Formula, Symmetry, Case, Theory, Remark, Result
CrGeAl₂, "I4/mmm, No. 139", at 20 GPa, WC, -, density of states N(E) averaged over approximately E_F ± 0.4 eV 0.576 states/eV per atom; maximum atom-resolved spin moment 1.408 Bohr magnetons; spin-orbit-induced magnetic anisotropy energy (positive for an easy axis) 0.010 meV/atom; K_u 0.122 MJ/m³; element-resolved orbital moment for the most magnetic element -0.021 Bohr magnetons
Al₅Ag₆Ti, "Cmmm, No. 65", -, GGA-PBEsol, -, density of states N(E) averaged over approximately E_F ± 0.4 eV 0.445 states/eV per atom
HfW2AlC2, P63/mmc, -, TASK, -, density of states N(E) averaged over approximately E_F ± 0.4 eV 0.415 states/eV per atom
ordered Hf₀.₅Zr₀.₅V₃Ge₂, "Amm2, No. 38", -, optB86b-vdW, -, density of states N(E) averaged over approximately E_F ± 0.4 eV 0.590 states/eV per atom
Fe5Al6, Immm, -1% biaxial strain in the (010) plane, GGA-PBEsol, -, "density of states N(E) averaged over approximately E_F ± 0.4 eV 0.850 states/eV per atom; spin polarization near E_F -36.91 %; maximum atom-resolved spin moment 1.814 Bohr magnetons; energy relative to the unstrained structure 1.963 meV/atom; average in-plane normal stress (+ tensile, − compressive) -2.572 GPa"
CrPt2Al, P4/mmm, on the lattice of CrPt2Ga, r2SCAN+SOC, -, density of states N(E) averaged over approximately E_F ± 0.4 eV 0.325 states/eV per atom; maximum atom-resolved spin moment 3.582 Bohr magnetons; largest single-atom μ_orb (magnitude) 0.044 Bohr magnetons
HfZr4Se5Te5, P3m1, -, r2SCAN+rVV10, -, density of states N(E) averaged over approximately E_F ± 0.4 eV 0.220 states/eV per atom
Cs2CrClBr5, I4mm, spins ferromagnetic, r²SCAN, -, density of states N(E) averaged over approximately E_F ± 0.4 eV 1.053 states/eV per atom; spin polarization near E_F 40.78 %; maximum atom-resolved spin moment 2.836 Bohr magnetons
ZnCu2Al2S6, P1, -, GGA-PBEsol, -, density of states N(E) averaged over approximately E_F ± 0.4 eV 0.470 states/eV per atom
In₃Pu, "P4/mmm, No. 123", +2.4% biaxial strain in the (001) plane, r2SCAN+SOC, not the ground state, density of states N(E) averaged over approximately E_F ± 0.4 eV 0.966 states/eV per atom; maximum atom-resolved spin moment 5.062 Bohr magnetons; largest single-atom μ_orb (magnitude) 1.723 Bohr magnetons
Pt₆CoCr, "P4mm, No. 99", "+2% biaxial strain in the (001) plane, other dimensions held", GGA-PBEsol, -, "density of states N(E) averaged over approximately E_F ± 0.4 eV 1.353 states/eV per atom; maximum atom-resolved spin moment 2.751 Bohr magnetons; energy relative to the unstrained structure 19.53 meV/atom; average in-plane normal stress (+ tensile, − compressive) 10.27 GPa"
CuCoO₄, "I4₁md, No. 109", -, r²SCAN, -, density of states N(E) averaged over approximately E_F ± 0.4 eV 0.526 states/eV per atom; spin polarization near E_F -42.92 %; maximum atom-resolved spin moment 0.909 Bohr magnetons
V₅S₆, "P3̄1c, No. 163", -, r²SCAN, -, density of states N(E) averaged over approximately E_F ± 0.4 eV 0.705 states/eV per atom
Cr₆NbGe₆, "P6/mmm, No. 191", -, SOGGA, -, density of states N(E) averaged over approximately E_F ± 0.4 eV 0.944 states/eV per atom
Ca₂SiTe₄, "P2/m, No. 10", -, LDA, -, density of states N(E) averaged over approximately E_F ± 0.4 eV 0.520 states/eV per atom
RuHf₁₁, "Immm, No. 71", -, vdW-DF-C09, -, density of states N(E) averaged over approximately E_F ± 0.4 eV 1.066 states/eV per atom
FePdPt2Ni4, P-4m2, at 12 GPa, GGA-PBEsol, -, density of states N(E) averaged over approximately E_F ± 0.4 eV 1.186 states/eV per atom; spin polarization near E_F -34.61 %; maximum atom-resolved spin moment 2.821 Bohr magnetons
VTi₅C₆, "C2/m, No. 12", -, r²SCAN, -, density of states N(E) averaged over approximately E_F ± 0.4 eV 0.238 states/eV per atom
FeTiB₂, "P2₁/c, No. 14", -, r²SCAN, -, density of states N(E) averaged over approximately E_F ± 0.4 eV 0.420 states/eV per atom; spin polarization near E_F -1.40 %; maximum atom-resolved spin moment 2.356 Bohr magnetons
Fe13Ge3, Pm-3m, "+3% uniaxial strain along [111], other dimensions held", HSE12s, -, density of states N(E) averaged over approximately E_F ± 0.4 eV 0.245 states/eV per atom; spin polarization near E_F -17.77 %; maximum atom-resolved spin moment 3.266 Bohr magnetons
Zr₃Ge₄, "Cmcm, No. 63", -, r²SCAN, -, density of states N(E) averaged over approximately E_F ± 0.4 eV 0.394 states/eV per atom
ordered Y₃RhAl₂.₅In₀.₅Ge₂, "Amm2, No. 38", -, r2SCAN+D3(BJ), -, density of states N(E) averaged over approximately E_F ± 0.4 eV 0.285 states/eV per atom
AgLa₄S₇, "C2/m, No. 12", -1.2% biaxial strain in the (010) plane, GGA-PBEsol, "doubtful: a missing or small moment may come from starting with too little spin, or none", density of states N(E) averaged over approximately E_F ± 0.4 eV 0.064 states/eV per atom
Al₆NiIrCo₄, "P4mm, No. 99", -, r2SCAN+rVV10, doubtful, density of states N(E) averaged over approximately E_F ± 0.4 eV 0.315 states/eV per atom; spin polarization near E_F 22.89 %; maximum atom-resolved spin moment 0.754 Bohr magnetons